r²SCAN run on a-InGaZnO (In:Ga:Zn = 10:1:1), O atom (bonded to 3 In; 3.70 Å from the defect) at an O vacancy holding one H (charge +1; as H on metal; the missing O was bonded to 4 In; nearest metals In at 2.0 Å, In at 2.5 Å, In at 2.6 Å, In at 3.4 Å and In at 4.2 Å) (remark: not checked against measurements; a learned potential made the glass; without the cell's charged background, about 0.2 eV higher per unit of positive charge; with the core hole its sign may differ) finished: ΔE_B(O 1s, initial state) with respect to the pristine-film O average = -0.09 eV, initial-state O 1s core-level binding energy shift relative to the same atom in the defect-free structure = -0.08 eV
PBEsol (partly with r2SCAN force constants) + T-matrix and Boltzmann transport run on wurtzite ZnO (space group P63mc), interstitial Na, charge +1, no free-carrier scattering, 1e20 defects/cm³ (remark: the same calculation in r2SCAN missed its lab check on dopants that give free carriers; the defect's scattering is probably a little low) finished: mean phonon scattering rate at 1.5 THz due solely to defect-induced IFC changes = 2.7 ns⁻¹, mean phonon scattering rate at 2 THz due solely to defect-induced IFC changes = 13 ns⁻¹, mean phonon scattering rate at 3 THz due solely to defect-induced IFC changes = 61 ns⁻¹, mean phonon scattering rate at 4 THz due solely to defect-induced IFC changes = 84 ns⁻¹
DD-PBE0 on HSE06 geometries run on monoclinic ZrO₂, Te on the O site (Te_O), charge +1, spin 1/2, on the O site with 3 Zr at a mean 2.09 Å, about C1 symmetry, nucleus: O with 4 Zr at 2.18 to 2.30 Å and 1 O at 2.51 Å, 2.88 Å from the atom with the most spin (remark: this charge is never the stable one) finished: ¹⁷O isotropic hyperfine coupling constant = -27.2 MHz, anisotropic part b of the ¹⁷O hyperfine interaction (A∥ = a_iso + 2b) = -6.90 MHz, Voronoi spin population of the atom = 0.053 electrons
r2SCAN+rVV10 run on polar Pca2₁ ZrO₂ containing In on 6.25% of cation sites together with compensating O-site vacancies on 1.56% of O sites, epitaxial constraint: polar phase (111), biaxial strain 0%, orientation of lowest energy for this phase, 1 SQS, Zr₃₀In₂O₆₃ (remark: not checked against measurements) finished: shortest cell edge in the pseudocubic setting = 5.069 angstrom, b_pc (a_pc ≤ b_pc ≤ c_pc) = 5.096 angstrom, longest pseudocubic axis = 5.276 angstrom
PBE0-D3(BJ)//ωB97X-D3(BJ) run on the reactant complex of the gas-phase oxidative addition RhCl3 + HBr → RhHBrCl3, singlet (remark: not checked against measurements; a ground state's spin is unsure) finished: 298 K enthalpy referenced to the isolated reactants = -50.8 kJ/mol
HSE06 on r2SCAN geometries run on amorphous In-Ga-Zn oxide (In:Ga:Zn = 1:3:6), O atom (bonded to 1 Ga and 3 Zn at 1.89 to 2.12 Å), defect-free, quenched sample 8 (remark: such values missed their lab check; a learned potential made the glass; the sign means little, as η is near 1) finished: ¹⁷O quadrupole coupling constant (C_Q) = 3.69 MHz
PBEsol ΔSCF on r2SCAN+rVV10 geometries run on fluorinated monoclinic HfO2(-111), with 18.3 F per nm², surface F atom (bonded to 2 Hf; 3.3 Å below the adsorbate-free surface's top heavy atom) beside adsorbed atomic O, coverage 0.76 per nm² (remark: its lab check passed, but had no case like this; the surface is metastable, as it has a lower form; a bond of the surface opens) finished: binding energy E_b of the fluorine 1s level with respect to the vacuum level of the surface without adsorbates (calibrated to one measured line) = 692.91 eV
LAK on r2SCAN geometries run on In-Ga-O in the amorphous phase (In:Ga at. ratio 1:5), O atom (bonded to 1 In and 2 Ga; 2.27 Å from the defect) at an O vacancy holding two H (charge +2; as one H on metal and a hydroxyl; the missing O was bonded to 3 Ga; nearest metals Ga at 1.9 Å, Ga at 2.2 Å, Ga at 2.3 Å, In at 3.5 Å and Ga at 3.7 Å) (remark: such values missed their lab check; a learned potential made the glass) finished: ¹⁷O quadrupole coupling constant (C_Q) = 5.32 MHz
RPBE//r2SCAN+rVV10 run on α-AlF3(11-20), reaction Al(Me2amd)3* → Al vacancy + Al(Me2amd)3(g) (Me2amd = N,N'-dimethylacetamidinate) at a top Al atom (originally bonded to 5 F), 1.39 nm² cell (remark: not checked against measurements; a state may be metastable) finished: energy cost of releasing the etch product from the surface into the gas phase = -0.61 eV
rev-vdW-DF2 run on interstitial H in the Cu(100) subsurface, least tightly bound of 6 adsorbed H per cell (10.2 per nm²), incorporated at its most favorable site 2.15 to 4.3 Å into the slab, with the others kept on the surface (remark: this method missed its lab check on pure metals; metastable, as a structure with another adatom moved lies lower; reference state: metastable, as a structure with another adatom moved lies lower) finished: E − E(H on surface) = 0.55 eV
RPBE//rev-vdW-DF2 run on the reaction AlH2(Me-amd)* → AlH2* + Me-amd* on Co(0001), Me-amd: N,N'-dimethylacetamidinate (remark: only an estimate, as no saddle converged; a reactant or product has no intact minimum; further bonds break past the saddle) finished: E_TS − E_IS, with the adsorbed reactant as initial state = 1.86 eV, E_TS relative to the gas-phase reactant = 1.37 eV
r²SCAN run on Ga-Zn-O in the amorphous phase (Ga:Zn at. ratio 1:1), O atom (of a hydroxyl; neighbours Ga at 1.95 Å (which has 3 O), Zn at 2.05 Å (4 O); H at 0.970 Å; 0.97 Å from the defect) at interstitial H (charge -1; as a hydroxyl; nearest metals Ga at 2.5 Å, Zn at 2.6 Å, Zn at 2.7 Å, Ga at 2.7 Å and Ga at 3.6 Å) (remark: not checked against measurements; a learned potential made the glass; metals trap two of the electrons; includes a lasting rearrangement of the glass; without the cell's charged background, about 0.2 eV higher per unit of positive charge; with the core hole its sign may differ) finished: ΔE_B(O 1s, initial state) with respect to the pristine-film O average = 0.88 eV, initial-state O 1s core-level binding energy shift relative to the same atom in the defect-free structure = 1.40 eV